Calculated properties

At the harmonic transition-state theory on rev-vdW-DF2 level, the reaction Zn(hfac)* → Zn* + hfac* on Ru(0001) (hfac: hexafluoroacetylacetonate) (remark: this method missed its lab check on barriers; the saddle has no imaginary mode on a rigid slab; an earlier saddle may be higher) shows a log10 of the forward rate constant in s⁻¹ (200 °C) of 11.9, a log10 of the forward rate constant in s⁻¹ (300 °C) of 12.1, a log10 of the forward rate constant in s⁻¹ (400 °C) of 12.2 and a log10 of the backward rate constant in s⁻¹ (300 °C, per site at unit coverages) of 10.6. At the harmonic transition-state theory on r2SCAN+rVV10//rev-vdW-DF2 level, the surface reaction Ti(NH2)Br2_ads → Ti(NH)Br2_ads + H_ads on TiN(100), N/Ti termination (remark: the same calculation in rev-vdW-DF2 missed its lab check on barriers) shows a log10 of the forward rate constant in s⁻¹ (200 °C) of 3.6, a log10 of the forward rate constant in s⁻¹ (300 °C) of 5.2, a log10 of the forward rate constant in s⁻¹ (400 °C) of 6.3 and a log10 of the backward rate constant in s⁻¹ (300 °C, per site at unit coverages) of 5.8. According to harmonic transition-state theory on RPBE//rev-vdW-DF2, scission of surface-bound Al(CH2CHCH2)Cl into surface-bound AlCl and CH2CHCH2 on the Al/Ir termination of IrAl(110) has a log10 of the forward rate constant in s⁻¹ (200 °C) of 8.5, a log10 of the forward rate constant in s⁻¹ (300 °C) of 9.2, a log10 of the forward rate constant in s⁻¹ (400 °C) of 9.7 and a log10 of the backward rate constant in s⁻¹ (300 °C, per site at unit coverages) of 4.8. According to harmonic transition-state theory on optB88-vdW//rev-vdW-DF2, CHNH* → HCN* + H* on Mo(110) (remark: the same calculation in rev-vdW-DF2 missed its lab check on barriers) has a log10 of the forward rate constant in s⁻¹ (200 °C) of 3.3, a log10 of the forward rate constant in s⁻¹ (300 °C) of 5.0, a log10 of the forward rate constant in s⁻¹ (400 °C) of 6.3 and a log10 of the backward rate constant in s⁻¹ (300 °C, per site at unit coverages) of -1.9. According to harmonic transition-state theory on r2SCAN+rVV10//rev-vdW-DF2, PF3* → PF2* + F* on Ir(111) (remark: the same calculation in rev-vdW-DF2 missed its lab check on barriers) has a log10 of the forward rate constant in s⁻¹ (200 °C) of -2.4, a log10 of the forward rate constant in s⁻¹ (300 °C) of 0.2, a log10 of the forward rate constant in s⁻¹ (400 °C) of 2.1, a log10 of the backward rate constant in s⁻¹ (300 °C, per site at unit coverages) of 5.1 and a log10 of the reaction probability per collision from the gas (300 °C) of 0.0. At the harmonic transition-state theory on optB88-vdW//rev-vdW-DF2 level, the surface reaction CH3CH_ads → CH2CH_ads + H_ads on CoSi2(110), Co/Si termination (remark: the same calculation in rev-vdW-DF2 missed its lab check on barriers) shows a log10 of the forward rate constant in s⁻¹ (200 °C) of 7.2, a log10 of the forward rate constant in s⁻¹ (300 °C) of 8.2, a log10 of the forward rate constant in s⁻¹ (400 °C) of 8.8 and a log10 of the backward rate constant in s⁻¹ (300 °C, per site at unit coverages) of 10.3. At the harmonic transition-state theory on optB88-vdW//rev-vdW-DF2 level, the reaction Al(iPr-amd)(CH3)2* → Al(iPr-amd)(CH3)* + CH3* on Al/Ni-terminated NiAl(110) (iPr-amd: N,N'-diisopropylacetamidinate) (remark: the same calculation in rev-vdW-DF2 missed its lab check on barriers) shows a log10 of the forward rate constant in s⁻¹ (200 °C) of 8.3, a log10 of the forward rate constant in s⁻¹ (300 °C) of 8.6, a log10 of the forward rate constant in s⁻¹ (400 °C) of 8.8, a log10 of the backward rate constant in s⁻¹ (300 °C, per site at unit coverages) of 9.0 and a log10 of the reaction probability per collision from the gas (300 °C) of -1.2. At the harmonic transition-state theory on rev-vdW-DF2 level, CH3NH* dissociation into CH3* and NH* on the Al-terminated θ-CuAl2(001) surface (remark: this method missed its lab check on barriers) shows a log10 of the forward rate constant in s⁻¹ (200 °C) of -4.2, a log10 of the forward rate constant in s⁻¹ (300 °C) of -1.0, a log10 of the forward rate constant in s⁻¹ (400 °C) of 1.3 and a log10 of the backward rate constant in s⁻¹ (300 °C, per site at unit coverages) of -10.5. At the harmonic transition-state theory on RPBE//rev-vdW-DF2 level, the reaction TaHCl4* + H* → TaCl4* + H2* on Al-terminated Al3Ta(110) (remark: a lower minimum lies just before the saddle) shows a log10 of the forward rate constant in s⁻¹ (200 °C, per site at unit coverages) of 3.1, a log10 of the forward rate constant in s⁻¹ (300 °C, per site at unit coverages) of 5.0 and a log10 of the forward rate constant in s⁻¹ (400 °C, per site at unit coverages) of 6.3. According to harmonic transition-state theory on r2SCAN+rVV10//rev-vdW-DF2, the BF* + H* -> HF* + B* step on the Rh(111) slab (remark: the same calculation in rev-vdW-DF2 missed its lab check on barriers; the slab's lower magnetic state isn't used) has a log10 of the forward rate constant in s⁻¹ (200 °C, per site at unit coverages) of -14.1, a log10 of the forward rate constant in s⁻¹ (300 °C, per site at unit coverages) of -9.3, a log10 of the forward rate constant in s⁻¹ (400 °C, per site at unit coverages) of -5.9 and a log10 of the backward rate constant in s⁻¹ (300 °C, per site at unit coverages) of 9.5. At the harmonic transition-state theory on rev-vdW-DF2 level, the dissociation of Al(N(CH3)2)Br2* into Al(N(CH3)2)Br* and Br* on Al-terminated Al3Ti(110) (remark: this method missed its lab check on barriers) shows a log10 of the forward rate constant in s⁻¹ (200 °C) of 10.9, a log10 of the forward rate constant in s⁻¹ (300 °C) of 11.2, a log10 of the forward rate constant in s⁻¹ (400 °C) of 11.4, a log10 of the backward rate constant in s⁻¹ (300 °C, per site at unit coverages) of 11.9 and a log10 of the reaction probability per collision from the gas (300 °C) of 0.0. According to harmonic transition-state theory on optB88-vdW//rev-vdW-DF2, Ta(CH3)2* + H* → Ta(CH3)* + CH4* on the N-terminated ε-TaN(10-11) surface (remark: the same calculation in rev-vdW-DF2 missed its lab check on barriers; the saddle is only one stage's, and another may be higher; DFT didn't follow the whole path) has a log10 of the forward rate constant in s⁻¹ (200 °C, per site at unit coverages) of -6.0, a log10 of the forward rate constant in s⁻¹ (300 °C, per site at unit coverages) of -2.5, a log10 of the forward rate constant in s⁻¹ (400 °C, per site at unit coverages) of -0.1 and a log10 of the backward rate constant in s⁻¹ (300 °C, per site at unit coverages) of 4.4. At the harmonic transition-state theory on RPBE//rev-vdW-DF2 level, the elementary step SiCl3F* → SiCl3* + F* on Si-terminated MoSi2(10-11) (hexagonal phase) (remark: the reactant is unbound in this method, so this means little) shows a log10 of the forward rate constant in s⁻¹ (200 °C) of -0.5, a log10 of the forward rate constant in s⁻¹ (300 °C) of 1.8 and a log10 of the forward rate constant in s⁻¹ (400 °C) of 3.3. According to harmonic transition-state theory on optB88-vdW//rev-vdW-DF2, the surface reaction SiBrI3(a) → SiBrI2(a) + I(a) on the Si termination of TiSi(210) (unit cell axes b < c < a) (remark: the same calculation in rev-vdW-DF2 missed its lab check on barriers; an adsorbate has partly split; it probably has a faster way to split; further bonds break past the saddle) has a log10 of the forward rate constant in s⁻¹ (200 °C) of 10.7, a log10 of the forward rate constant in s⁻¹ (300 °C) of 11.0 and a log10 of the forward rate constant in s⁻¹ (400 °C) of 11.2. At the harmonic transition-state theory on r2SCAN+rVV10//rev-vdW-DF2 level, the reaction Ni(CH3N(CH3)CH2C(CH3)O)* → Ni* + CH3N(CH3)CH2C(CH3)O* on Ni(111) (remark: the same calculation in rev-vdW-DF2 missed its lab check on barriers; close to its periodic image, so may depend on the cell's size) shows a log10 of the forward rate constant in s⁻¹ (200 °C) of 7.2, a log10 of the forward rate constant in s⁻¹ (300 °C) of 7.8, a log10 of the forward rate constant in s⁻¹ (400 °C) of 8.2 and a log10 of the backward rate constant in s⁻¹ (300 °C, per site at unit coverages) of 10.8. At the harmonic transition-state theory on optB88-vdW//rev-vdW-DF2 level, I atom transfer from adsorbed SiI2CH3 to the Si-terminated Mo3Si(110) surface, leaving SiICH3* (remark: the same calculation in rev-vdW-DF2 missed its lab check on barriers) shows a log10 of the forward rate constant in s⁻¹ (200 °C) of 11.0, a log10 of the forward rate constant in s⁻¹ (300 °C) of 11.4, a log10 of the forward rate constant in s⁻¹ (400 °C) of 11.6 and a log10 of the backward rate constant in s⁻¹ (300 °C, per site at unit coverages) of 11.4. At the harmonic transition-state theory on RPBE//rev-vdW-DF2 level, the surface reaction CH3N_ads → CH3_ads + N_ads on NiSi(111), Ni/Si termination shows a log10 of the forward rate constant in s⁻¹ (200 °C) of -8.7, a log10 of the forward rate constant in s⁻¹ (300 °C) of -4.9, a log10 of the forward rate constant in s⁻¹ (400 °C) of -2.1 and a log10 of the backward rate constant in s⁻¹ (300 °C, per site at unit coverages) of -10.0. At the harmonic transition-state theory on RPBE//rev-vdW-DF2 level, the reaction CCHCHO* + O* → CCHCO* + OH* on the Cu(111) surface shows a log10 of the forward rate constant in s⁻¹ (200 °C, per site at unit coverages) of 4.6, a log10 of the forward rate constant in s⁻¹ (300 °C, per site at unit coverages) of 6.3, a log10 of the forward rate constant in s⁻¹ (400 °C, per site at unit coverages) of 7.5 and a log10 of the backward rate constant in s⁻¹ (300 °C, per site at unit coverages) of 5.1. According to harmonic transition-state theory on r2SCAN+rVV10//rev-vdW-DF2, the reaction W(CH3)* + O* → W(CH2)* + OH* on W(110) (remark: the same calculation in rev-vdW-DF2 missed its lab check on barriers) has a log10 of the forward rate constant in s⁻¹ (200 °C, per site at unit coverages) of -3.2, a log10 of the forward rate constant in s⁻¹ (300 °C, per site at unit coverages) of -0.7, a log10 of the forward rate constant in s⁻¹ (400 °C, per site at unit coverages) of 1.1 and a log10 of the backward rate constant in s⁻¹ (300 °C, per site at unit coverages) of 8.2. According to harmonic transition-state theory on r2SCAN+rVV10//rev-vdW-DF2, the elementary step SiI2CH3* → SiICH3* + I* on the Si-terminated (011) surface of PtSi (axes b < a < c) (remark: the same calculation in rev-vdW-DF2 missed its lab check on barriers; no saddle, as the path falls straight to the products) has a log10 of the forward rate constant in s⁻¹ (200 °C) of 9.9, a log10 of the forward rate constant in s⁻¹ (300 °C) of 10.3, a log10 of the forward rate constant in s⁻¹ (400 °C) of 10.6 and a log10 of the backward rate constant in s⁻¹ (300 °C, per site at unit coverages) of 5.8. According to harmonic transition-state theory on rev-vdW-DF2, the dissociation of Al(N(CH3)2)2(Cp)* into Al(N(CH3)2)(Cp)* and N(CH3)2* on Al/Sc-terminated Al3Sc(111) (remark: this method missed its lab check on barriers) has a log10 of the forward rate constant in s⁻¹ (200 °C) of 7.5, a log10 of the forward rate constant in s⁻¹ (300 °C) of 8.6, a log10 of the forward rate constant in s⁻¹ (400 °C) of 9.3, a log10 of the backward rate constant in s⁻¹ (300 °C, per site at unit coverages) of 6.1 and a log10 of the reaction probability per collision from the gas (300 °C) of 0.0.